r²SCAN+rVV10 gives the etch step (*N)2TiF2 + HF(g) + H2O(g) → (*N)TiF3 + *NH + H2O(g) (HF breaking the Ti-N back bond, with H2O as the proton's relay; once the site has reacted with 1 HF; Ti in place of the reacting Si atom; the site also has a dative bond to *NH2) on β-Si3N4(0001) with surface densities of 6.0 NH2/nm² and 6.0 NH/nm² (simulation cell with a 1.50 nm² cross-section parallel to the surface) (remark: this method missed its lab check on barriers) an intrinsic barrier from the adsorbed state of 0.79 eV, a TS energy relative to separated reactants of -0.70 eV and a reverse activation barrier relative to an intermediate of 0.86 eV.